{"formula": "amorphous SiO2 with 4.1 OH per 100 Å² of surface", "case": "inhibitor layer of FC6H4NH2 (bound by FC6H4NH2 + OH* → C6H5NF* + H2O), slab cell with a surface area of 1.45 nm²", "xc": "r2SCAN+rVV10", "remark": "this method missed its lab check on layers' densities and losses; one patch of a glass that a learned potential made; the full layer is unfavourable at 200 °C and 100 Pa; the slab has a lower form; this layer may not form", "saturation uptake per unit area, until sites run out or further molecules gain over 0.6 eV less than the first [molecules per nm²]": 3.4}
{"formula": "aqueous cleavage of the Si-H bond of Si(AsH2)(SiH3)(OH)-H (a cluster model of silicon with arsenic) by water", "case": "neat H₂O, associative path, 3 added explicit H₂O", "xc": "LC-ωPBE-D3(BJ)/SMD//B3LYP-D4", "remark": "this method missed its lab check", "Gibbs free energy barrier at 25 °C (largest rise from the reactants or any preceding minimum) [kJ/mol]": 99.0, "lg(k/s⁻¹) per bond from Eyring theory in pure H2O at 25 °C": -4.6}
{"formula": "Mg_Ga + H near the interface of amorphous HfO2 on amorphous InGa3Zn2O8", "case": "2.9 angstroms inside the InGa3Zn2O8 (amorphous) from interface 1", "xc": "HISS", "remark": "one site in one model; not checked against measurements", "energy released on binding a free H atom, with the defect in charge state 0 both before and after [eV]": 5.07, "dissociation energy for release of a free H atom, EF = E_VBM of a-InGa3Zn2O8 [eV]": 6.45, "binding energy of H relative to a free H atom (positive if bound), Fermi level at midgap of amorphous InGa3Zn2O8 [eV]": 4.87, "binding energy of H relative to a free H atom (positive if bound), Fermi level at the CBM of amorphous InGa3Zn2O8 [eV]": 3.25}
{"formula": "interstitial O at the (101)[010] symmetric tilt grain boundary in θ-CuAl2", "case": "most stable interstitial site, one solute atom per 0.92 nm²", "xc": "DFT-r2SCAN", "remark": "not checked against measurements; a lower structure of the clean boundary exists", "segregation energy relative to an interstitial site in bulk CuAl2 (negative = favourable) [eV]": -0.54}
{"formula": "4H-carborundum", "case": "Si monovacancy next to an O interstitial, 4H polytype, charge +1, spin 1/2, on the hexagonal site of Si, about Cs symmetry, nucleus: Si with 4 C at 1.87 to 1.90 Å, 4.57 Å from the atom with the most spin, mean of 2 alike", "xc": "PBEsol on HSE06 geometries", "remark": "a lower, rearranged state exists; the isotropic part lacks core polarization", "isotropic hyperfine interaction with the ²⁹Si nucleus [MHz]": -10.6, "²⁹Si anisotropic HFCC A_aniso (A∥ = A_iso + 2A_aniso) [MHz]": -1.30}
{"formula": "uncovered Cu(111) substrate", "case": "one impact of a neutral 25 eV Ne atom, normal incidence, aimed 0.1 Å from the topmost Cu atom, impact parameters 0.10 Å to top-layer Cu and 1.36 Å to Cu lying 2.1 Å below the top, slab temperature 0 K, depth measured from the topmost host atom (negative above it)", "xc": "r2SCAN molecular dynamics", "remark": "the pseudopotentials make the closest collision's repulsion too low; one trajectory, not a mean", "projectile depth position (t = 30.9 fs) [Å]": -1.85, "projectile depth position (t = 38.2 fs) [Å]": -2.48, "projectile depth position (t = 45.5 fs) [Å]": -3.11}
{"formula": "Ru(0001) with a quarter monolayer of atomic oxygen adsorbed at hcp hollows in a (2×2) arrangement", "case": "C atom (bonded to 3 H and N; one of 2 alike) of intact adsorbed HNMe2, adsorption density 0.99 nm⁻²", "xc": "RPBE ΔSCF on r2SCAN+rVV10 geometries", "remark": "not checked against measurements", "core-level C 1s binding-energy shift (relative to C bonded to 3 H and N in gaseous HNMe2, after adding the adsorbate-free surface's work function) [eV]": -0.86}
{"formula": "β-trisilicon tetranitride", "case": "C at the Si position next to O at the N position, charge +1, Cs symmetry, local vibrational mode: the highest of 3, mainly a stretch of N-C", "xc": "PBEsol at r2SCAN's lattice", "mode frequency (harmonic) [1/cm]": 1291}
{"formula": "GaAl7N8", "sg": "Cm", "case": "H on N's site, an ordered alloy, on the 4b site with 3 Al + 1 Ga neighbours at a mean 1.90 Å, in the growth that favours it most, with chemical potentials relative to the elements of -0.71 eV for H and -1.3 eV for N", "xc": "r2SCAN with HSE06 band edges", "remark": "not checked against measurements", "E_f(q = +2, EF = E_VBM) [eV]": -0.95, "E_f(q = +1, EF = E_VBM) [eV]": 2.05, "E_f(q = 0, EF = E_VBM) [eV]": 4.94, "E_f(q = -1, EF = E_VBM) [eV]": 9.41, "E_f(q = -2, EF = E_VBM) [eV]": 14.60, "defect formation energy with EF halfway between the VBM and CBM [eV]": 4.28}
{"formula": "reaction MoBr4* + Si* → MoBr3* + SiBr* on Mo/Si-terminated tetragonal MoSi2(110)", "xc": "RPBE//rev-vdW-DF2", "ETS − EIS, with the reactants adsorbed separately as the initial state [eV]": 1.02}
{"formula": "reaction PH* → H* + P* on Mo/N-terminated β-Mo2N(001)", "xc": "harmonic transition-state theory on r2SCAN+rVV10//rev-vdW-DF2", "remark": "the same calculation in rev-vdW-DF2 missed its lab check on barriers; the program warned about an electronic state; the saddle is mainly another motion than the bond's breaking", "log₁₀ of the forward rate constant kf (s⁻¹) at 200 °C": 10.3, "log₁₀ of the forward rate constant kf (s⁻¹) at 300 °C": 10.8, "log₁₀ of the forward rate constant kf (s⁻¹) at 400 °C": 11.1}
{"formula": "sinoite (disilicon dinitride oxide)", "case": "Cl at the O position", "xc": "DFT-HSE06", "remark": "the carriers may be the host's own; a charge may not be stable; a further charge may be stable; this method missed its lab check", "lowest charge state that is stable [e]": -1}
{"formula": "bare W(110)", "case": "reaction thiophene → C4H4S* (with its ring open), 1.13 nm² cell, gas at 10 Pa", "xc": "transition-state theory on rev-vdW-DF2//r2SCAN+rVV10", "remark": "this method missed its lab check on sticking probabilities; the saddle may be that of another motion", "Ea(from adsorbed state, 250 °C) in the Arrhenius rate law [eV]": 0.07, "log10 of the surface reaction rate constant relative to the adsorbed state, k in s⁻¹, T = 250 °C": 12.0, "lg(k_rev/s⁻¹), T = 250 °C": -2.1, "log10 of the reactive uptake coefficient at 250 °C": 0.0}
{"formula": "m-hafnium dioxide", "case": "Ti interstitial, μ_tot(q = +2) = 0 μB, μ_tot(q = +1) = 1 μB", "xc": "DFT-HSE06", "remark": "the spin is unsure; a lower electronic state was found; such barriers missed their lab check, and real ones can be far lower", "classical barrier for electron capture at charge state +2 (configuration-coordinate diagram) [eV]": 0.16, "Marcus barrier for electron capture in charge state +2 [eV]": 0.15}
{"formula": "In-doped wurtzite AlN with In on 8.33% of cation sites", "case": "biaxially strained (+3%) (0001) film, single Al44In4N48 SQS, coherent polarization reversal through the layered hexagonal phase", "xc": "r2SCAN+rVV10", "volume per cation site (TS) [Å³]": 19.72, "axial ratio c/a at the transition state": 1.348, "calculated VBM–CBM gap (at the transition state) [eV]": 3.4}
{"formula": "N-adsorbed Si-terminated CoSi2(111) surface of the fluorite phase, 1 N atom per cell", "case": "slab cut with (Co) as the second layer, 0.77 Å beneath the top one, surface area per cell 147 Å²", "xc": "DFT-r2SCAN", "mean length of the Co–N bonds joining the added atoms to the substrate [Å]": 1.96, "mean length of the Si–N bonds joining the added atoms to the substrate [Å]": 1.73}